First-principles data

chalcopyrite MgSnP2, metal: Mg by r2SCAN → reduction potential vs. Mg 0.62 V, specific capacity for the first step of reduction by magnesium 523 mAh/g, oxidative decomposition voltage relative to magnesium metal 0.66 V, gravimetric capacity from magnesium released in the initial oxidation step 131 mAh/g